When Ag3 Cu1 In4 S8 (#6) is calculated with SevenNet-0+D3(BJ) (machine-learned potential), the E_f is -0.45 eV atom⁻¹.

When B incorporated on the C sublattice (B_C) (site 3 of 3) in C5 Hf3 W3 (#8) (20% B) is calculated with PBE, the mean density of states in a window of roughly ±0.4 eV centred on EF is 0.288 states/eV per atom.